First-principles data

## wurtzite Al0.75Sc0.25N with La on 8.33% of the cation sites, stress-free, one quasi-random Al32Sc12La4N48 cell, lowest unconstrained path found for polarization reversal in 48 formula units
DFT (LDA) results
remark: not checked against measurements
switching barrier: 59.3 meV per formula unit

## pristine monoclinic HfO2(-111), Mo atom (bonded to 2 O and 2 Cl, and to 2 O of the surface) of intact adsorbed MoO2Cl2, coverage 0.76 per nm²
r²SCAN ΔSCF on r²SCAN+rVV10 geometries results
remark: its lab check passed, but had no case like this; its calibration, in a metal, may not carry over; less sure, as electrons probably drifted into a level that the hole pulls down; functionals disagree widely; less sure for a transition metal in a compound
core-level Mo 3d5/2 binding energy (from the vacuum level of the adsorbate-free surface, calibrated to one measured line): 237.60 eV

## α-quartz SiO2(0001) with 9.7 geminal silanols per nm², etch step (*O)Si(OH)3 + H2O(g) → *OH + Si(OH)4(g) (H2O breaking the last Si-O back bond, with a neighbouring group of the surface as the proton's relay; once the site has reacted with 1 H2O), 1.44 nm² cell
transition-state theory on rev-vdW-DF2//r²SCAN+rVV10 results
remark: r2SCAN+rVV10 missed its lab check on barriers; a higher saddle may lie on the way
log10 of the rate of crossing the barrier in s⁻¹ (from the gas at 1 Torr, per free site, 25 °C): -16.5
log10 of the rate of crossing the barrier in s⁻¹ (from the gas at 1 Torr, per free site, 250 °C): -9.0
log10 of the rate of crossing the barrier in s⁻¹ (from the gas at 1 Torr, per free site, 600 °C): -5.0
log10 of the rate constant of crossing the barrier in s⁻¹ (from the adsorbed state, 25 °C): -15.6
log10 of the rate constant of crossing the barrier in s⁻¹ (from the adsorbed state, 250 °C): -3.8
log10 of the rate constant of crossing the barrier in s⁻¹ (from the adsorbed state, 600 °C): 2.4

## TiN(111) with a mixed O/OH termination (O:OH = 2:1) filling all sites of the next N layer, N atom (in C6H20N3Sn, which has no bond to the surface; bonded to H, 2 C and Sn; donating an H bond to O; one of 2 alike) of reacted Sn(NMe2)4 (split into C6H20N3Sn (with H2 from the slab, with no bond to the surface) and C2H7N (with H from the slab, with no bond to the surface)), coverage 1.08 per nm²
r²SCAN ΔSCF on r²SCAN+rVV10 geometries results
remark: not checked against measurements; an idealized termination; other products may be lower
initial-state part of the N 1s shift (relative to N bonded to 2 C and Sn in gaseous Sn(NMe2)4, after adding the adsorbate-free surface's work function): 1.29 eV

## aqueous conversion of [CoF(OH)(H2O)4] (octahedral, quartet) to [CoF(OH)(H2O)3] (trigonal bipyramidal, quartet), balanced by liquid water
r²SCAN-D4/SMD//B3LYP-D4 with no outer waters results
remark: not checked against measurements
standard Gibbs energy change at 25 °C: -2.6 kJ/mol

## an extra Ag atom in amorphous SiO2, charge 0, mean over cells' lowest sites
DFT-r2SCAN results
remark: this method missed its lab check; a learned potential made the glass
distance from Ag to its nearest atom: 3.21 Å

## gas-phase reaction Hf(CH3)2Cp2 + SiH(NH2)3 → HfH(CH3)Cp2 + Si(CH3)(NH2)3, second reactant: a molecular model of a hydride on nitride; surface modeled: silicon nitride
transition-state theory with Eckart tunneling on PW6B95-D3(BJ)//ωB97X-D3(BJ) results
remark: not checked against measurements
log10 of the rate constant in cm³ molecule⁻¹ s⁻¹ (100 °C, high-pressure limit): -26.4
log10 of the rate constant in cm³ molecule⁻¹ s⁻¹ (200 °C, high-pressure limit): -24.5
log10 of the rate constant in cm³ molecule⁻¹ s⁻¹ (300 °C, high-pressure limit): -23.2
log10 of the rate constant in cm³ molecule⁻¹ s⁻¹ (400 °C, high-pressure limit): -22.4

## gaseous SiH2FI, name: fluoroiodosilane
ωB97X-D3(BJ) results
H-Si-I angle: 109 degrees

## N1 Ta1 (P-6m2, #187), randomly placed O atoms on N sites, 5.9 per 100 lattice sites, or 12% of the N sites
r²SCAN on PBEsol geometries results
rough share of the projected density of states at the Fermi level (on Ta): 93 %
rough share of the projected density of states at the Fermi level (on N): 5 %
rough share of the projected density of states at the Fermi level (on O): 2 %

## W (Im-3m, #229), in tension along [110], other stresses relaxed
DFT-r2SCAN results
remark: past the first instability in r2SCAN
shortest W-W distance (among the unstrained crystal's neighbours, at the highest stress): 2.63 Å
longest W-W distance (among the unstrained crystal's neighbours, at the highest stress): 3.58 Å

## TaSi2 (P6222), Mn migration by the vacancy mechanism, on Ta's site, paired with a vacancy of Ta
optB86b-vdW on r²SCAN geometries results
magnetic moment of Mn (in the lowest state): 0.0 μB

## HF on amorphous Si3N4 (4.3 NH2 and 4.3 NH per nm²), coverage 0.86 per nm², intact
HSE06-D3//r²SCAN+rVV10 results
remark: not checked against measurements; one small patch, and a learned potential made the glass; the surface is metastable, as it has a lower form
adsorption energy (negative if bound): -0.93 eV

## O2 Zr1 (Pca21, #29), Zr-site Ag (Ag(Zr))
r²SCAN with HSE06 band edges results
remark: less sure for a partly filled d or f shell; the host's gap may be too narrow
transition level above valence band (+1/0): 0.78 eV
transition level below conduction band (+1/0): 4.72 eV
transition level above valence band (0/-1): 1.30 eV
transition level below conduction band (0/-1): 4.20 eV
transition level above valence band (-1/-2): 2.02 eV
transition level below conduction band (-1/-2): 3.48 eV

## rhombohedral AlF3
rev-vdW-DF2 results
highest phonon frequency, without LO-TO splitting: 732 cm-1
zero-point energy: 0.069 eV/atom
vibrational entropy at 298 K per mole of formula units: 68.4 J/(mol K)

## the gas-phase dissociation HfCl3(OtBu)⁺ → HfCl2(OtBu) + Cl⁺
ωB97M-V//ωB97X-D3(BJ) results
remark: not checked against measurements
dissociation energy at 0 K: 8.38 eV

## adlayer of PF3 on Si-terminated IrSi(011) (axes b < a < c), 1.57 nm² cell
rev-vdW-DF2 results
remark: not checked against measurements; the surface itself rearranges; at best metastable in rev-vdW-DF2; a forced packing, past saturation; lies above a mixture of thinner and denser layers in rev-vdW-DF2
mean adsorption energy per adsorbate (negative if bound) (5.7 per nm²): -0.80 eV